Calculated properties

TiNi2Si6 (#164), ε_biax = -3% in the (0001) plane, all other strains zero by r²SCAN → density of states within about 0.2 eV of the Fermi level 0.322 states/eV per atom, mean in-plane stress, positive in tension -12.97 GPa
Ga2Al2NP3 (P3m1) by HSE12s → calculated smallest direct gap 0.910 eV
Ti4MoRh3 (#123) by r2SCAN-L → density of states within about 0.2 eV of the Fermi level 0.865 states/eV per atom
Al4N2AsSb (#25), +2% (100) biaxial strain by r²SCAN (remark: doubtful: the k-mesh, or the interpolation on it, may be too coarse) → lattice constant a 3.244 Å, density 4.149 g/cm³, mean distance to the nearest neighbour 2.092 Å, shortest distance from Sb to its first shell of neighbours 2.613 Å, longest distance from Sb to its first shell of neighbours 2.783 Å, strain normal to the (100) plane -2.788 %
NbIr2Co (#38) by PET-OMat-S (machine-learned potential) → lowest optical phonon at the zone centre (negative if imaginary) 98.38 cm⁻¹
Na3Ba3Sb2Bi (#189) by PBEsol → mean electron mass 0.18 m_e
Pt2Al3 (#164), under uniaxial strain of -1.2% in the [0001] direction by PET-OMat-S (machine-learned potential) (remark: without LO-TO splitting) → top optical phonon 355 cm-1
Sc3InAl2N6 (#38), under uniaxial strain of +2.4% in the [010] direction by PBEsol → energy relative to the unstrained cell 4.903 meV/atom, uniaxial stress, positive in tension 6.303 GPa
TiSnS2Se2 (#164) by PBE0 → calculated smallest direct gap 1.727 eV
CaLaFe4Si4 (#123) by PBEsol → volume 15.3 Å³/atom
Al6NP4As (P3m1), at 6 GPa by HSE06 → calculated smallest direct gap 1.082 eV, median energy of the optical transitions 6.170 eV
Ti3Ru (#223) by LDA → volume 14.7 Å³/atom
P (#166) by r2SCAN+D3(BJ) → lattice constant a 8.094 Å, lattice constant c 10.80 Å, density 2.015 g/cm³, mean distance to the nearest neighbour 2.182 Å; vs experiment: P (molecular P4): density = 1.82 g/cm³
Al4MnPd5 (P4/mmm) by r²SCAN (remark: not the ground state) → volume 14.4 Å³/atom
C28H12F4N4O2S2 (P-1), at 4 GPa by r2SCAN+D3(BJ) → lowest optical phonon at the zone centre (negative if imaginary) 62.29 cm⁻¹
SOBr2 (#11) by MACE-MPA-0+D3(BJ) (machine-learned potential) → shear modulus (Hill average) 5.51 GPa, Young's modulus (Hill average) 14.16 GPa, Poisson's ratio (Hill average) 0.285